| formula | symmetry | case | method | remark | result | measured |
|---|---|---|---|---|---|---|
| CdZnGeO4 | Pmc21 | - | GGA-PBEsol | - | volume per atom 10.7 Å3/atom | - |
| Cr1 S2 Se2 Ta1 | P3m1 | - | rev-vdW-DF2 | - | volume per atom 19.0 Å3/atom | - |
| Mo1 S1 Se1 | - | two-dimensional crystal | GGA-PBEsol | doubtful | ionization potential (IP) 6.05 eV | - |
| rock salt yttrium(III) nitride | Fm-3m | - | PW91 | - | bulk modulus B$_0$ 161 GPa | - |
| Cu2 In1 O4 Sc1 | P2/m | - | GGA-PBEsol | - | volume per atom 13.2 Å3/atom | - |
| hexagonal barium dichloride | - | - | PBE+D3(BJ) | - | a-axis lattice constant 8.046 Å; lattice parameter c 4.618 Å; density 4.007 g/cm³; mean nearest-neighbour (NN) spacing 3.134 Å; shortest interatomic distance involving Ba 3.038 Å | a = 8.113, c = 4.675 Å (hexagonal); BaCl2 (Pnma): density = 3.9 g/cm³ (given as relative density) |
| Pt1 S1 Se1 | - | two-dimensional crystal | DFT-LDA | - | heat of formation -0.39 eV per atom | - |
| C2 Si1 Ta1 | P6$_3$mc | - | r2SCAN meta-GGA | doubtful: it includes the strain energy of another functional's geometry | heat of formation -0.01 eV per atom | - |